{"formula": "orthorhombic Pd2Zn", "sg": "No. 62", "xc": "r2SCAN+rVV10//rev-vdW-DF2", "remark": "not checked against measurements; counts from a falsely ferromagnetic state of an element", "formation energy from the elements [eV/atom]": -0.48}
{"formula": "CH3C(CH)CHC(CH3)CH2O(ads) → CH3C(C)CHC(CH3)CH2O(ads) + H(ads) on the Ru(10-11) surface", "xc": "r2SCAN+rVV10//rev-vdW-DF2", "remark": "the same calculation in rev-vdW-DF2 missed its lab check", "transition-state energy relative to the adsorbed reactant [eV]": 0.39}